DFT results

PBEsol on rescaled r2SCAN geometries gives a freestanding NW (wire axis ∥ [100], D = 1.09 nm) of orthorhombic nickel monosilicide [Pnma, No. 62] (40 atoms per unit cell, composition Ni20Si20) (remark: this method missed its lab check on elements' work functions; partly reconstructed from the ideal cut) a work function of 4.74 eV.

rev-vdW-DF2//r2SCAN+rVV10 gives the reaction AsCl3(g) → AsCl2* + Cl* (dissociative adsorption) at the two atoms of one dimer (bare Si and bare Si) on Si(001)-(2×1) with all other surface sites capped by H (cell cross-section 2.36 nm² parallel to the surface) (remark: not checked against measurements) an adsorption energy before reaction (negative if bound) of -0.51 eV and a reaction energy (from the separated reactants to the product) of -2.84 eV.

r2SCAN+rVV10 predicts that Bi adatom on substrate-free graphene with a V_2 (divacancy) defect (initial adsorption site, periodic layer of 70 atoms per supercell) has a work function (on the atom's side) of 4.18 eV.

r2SCAN on r2SCAN+rVV10 geometries gives the reaction Si-N + H2S → Si-SH + H-N of one molecule with one Si-N bond in a-SiCN:H with 39 at.% H (modeled as Si36N22C28H54) (averaged over 3 representative bonds) (remark: the same calculation in r2SCAN+rVV10 missed its lab check on reaction energies; the glass is a bond-switching model; many such bonds gave no path; at some sites the attacked bond doesn't fully break; at some sites it includes a lasting rearrangement of the glass) a reaction energy (from the free gas and the empty glass, negative if favourable) of 0.75 eV.

r2SCAN+rVV10 predicts that BuNH2 adsorbed on β-Si3N4(0001) with 6.0 NH2 and 6.0 NH per nm² (intact molecule, surface coverage 0.67 nm^-2) (remark: not checked against measurements) has an adsorption energy (negative if bound) of -0.52 eV.

HSE06 gives N on O's site in amorphous Ga-Zn oxide (Ga:Zn = 5:1) (at an O site originally bonded to Ga at 1.81 Å, Ga at 1.84 Å, Zn at 2.08 Å, Fermi level at the conduction band minimum, against ½N2 and ½O2) (remark: a learned potential made the glass; not checked against measurements, and a related check on crystals missed; a single hole may be bound too weakly; one site in one model) a formation energy (charge 0) of 4.72 eV.

PBEsol on rescaled r2SCAN geometries gives a free-standing 1.24 nm thick (100) film of CoSi2 [Fm-3m] (9 atomic layers, both faces Si-terminated, with 7.1 Cl atoms/nm² adsorbed in an ordered layer on the top face, 300 K, current along [011]) (remark: not checked against measurements) a ballistic conductance per width (Fermi level shifted by -0.2 eV) of 13.0 G₀/nm, a ballistic conductance per width (Fermi level shifted by -0.1 eV) of 12.5 G₀/nm, a ballistic conductance per width (Fermi level shifted by +0.1 eV) of 12.4 G₀/nm and a ballistic conductance per width (Fermi level shifted by +0.2 eV) of 11.1 G₀/nm.

r2SCAN gives P-4m2 Si3Ge with 2.5×10²⁰ As atoms/cm³ occupying 2.08% of the Ge positions (chemically ordered alloy, periodic neutral impurities, r2SCAN lattice of the undoped host, spin-orbit coupling neglected) (remark: not checked against measurements) a calculated band gap of the undoped host of 0.553 eV.

LAK on r2SCAN geometries predicts that an In atom (bonded to 5 O at 2.06 to 2.27 Å) in low-density a-InGaZnO4 (ρ = 5.24 g/cm³) (pristine, quenched model 4) (remark: such values missed their lab check, which had only other elements; a learned potential made the glass) has a quadrupole coupling C_Q of ¹¹⁵In of -227 MHz.

r2SCAN predicts that Co diffusion via vacancies in cubic scandium trialuminide [Pm-3m, No. 221] (Al sublattice, paired with V_Al, rich limits at the elemental references or the onset of spontaneous vacancy formation, other compounds not considered) (remark: this method missed its lab check; diffusion in real samples may be far faster) has an activation energy of diffusion with equilibrium vacancies (Al-rich) of 2.94 eV and an activation energy of diffusion with equilibrium vacancies (Sc-rich) of 2.28 eV.

PBE0-D3(BJ)//ωB97X-D3(BJ) predicts that the gas-phase abstraction TaBr5 + H → TaBr4 + HBr (remark: the same calculation in ωB97M-V missed its lab check on transition metals' reaction enthalpies; strong spin-orbit coupling is left out) has a reaction enthalpy at 298 K of -85.4 kJ/mol.

optB86b-vdW on r2SCAN geometries predicts that dissolved Ag in TiB2 [P6/mmm] (rich limits set by the pure elements or spontaneous vacancies, ignoring other compounds) (remark: not checked against measurements; may not be converged with the cell's size; this route is in doubt) has an equilibrium activation energy of diffusion as an interstitial, from its most stable site (Ti-rich) of 7.91 eV and an equilibrium activation energy of diffusion as an interstitial, from its most stable site (B-rich) of 10.10 eV.

CCSD(T)//ωB97X-D3(BJ) gives the gas-phase reaction HCl + SiH3OSiOSiH3 → SiHCl(OSiH3)2 (second reactant: a molecular model of a twofold Si, which is a silylene; surface modeled: silica) (remark: not checked against measurements) a reaction enthalpy at 298 K of -247.9 kJ/mol.

r2SCAN+rVV10 predicts that isopropoxodimethylaluminium adsorbed on methylated amorphous SiO2 (a model of SiOCH), with 2.8 Si-CH3 and 1.4 OH per nm² (1.45 nm² cell) (remark: one patch of a glass that a learned potential made; the slab may have a lower form) has a shortest distance from the molecule's Al to the surface's O of 1.84 Å, a shortest distance from the molecule's O to the surface's Si of 1.77 Å, an elongation of the molecule's most stretched Al-O bond on adsorption of 9 % and a net Bader charge of the adsorbed molecule of 0.07 e.

r2SCAN gives fluorine substituting for oxygen in amorphous indium gallium zinc oxide (In:Ga:Zn = 2:1:2) (average over sites) (remark: a learned potential made the glass; not checked against measurements; the sites that gave a value needn't be typical) a reaction energy of filling the O vacancy (negative if favourable) (from ½F2, charge 0 when empty and +1 when filled, Fermi level at the conduction band minimum) of -4.88 eV.

r2SCAN on HSE06 geometries gives a N antisite on the O site in sinoite (disilicon dinitride oxide) (charge 0, spin 1/2, about Cs symmetry, nucleus: Si with 1 O at 1.62 Å and 3 N at 1.72 Å, 4.17 Å from the atom with the most spin, mean of 2 alike) (remark: the isotropic part lacks core polarization) an isotropic ²⁹Si hyperfine coupling a of -4.62 MHz and an axial ²⁹Si hyperfine coupling b (A∥ = a + 2b) of -0.68 MHz.